Formula & Space group & Case & Method & Emission width at 300 K (hole capture at charge +1) [eV] \\
\hline
indium gallium zinc oxide (ZnInGaO$_4$) & R3m, no. 160 & Nb incorporated on the Ga sublattice (NbGa) & DD-RSH-CAM & 0.76 \\